formula & symmetry & theory & nearest-neighbour H–N distance [angstrom] & nearest-neighbour C–H distance [angstrom] & nearest-neighbour C–N distance [angstrom] & C–C nearest-neighbor distance [angstrom] & nearest-neighbour C–S distance [angstrom] \\
\hline
C$_{13}$H$_{14}$N$_{4}$S & Pc & r²SCAN+rVV10 & 1.03 & 1.08 & 1.34 & 1.39 & 1.70 \\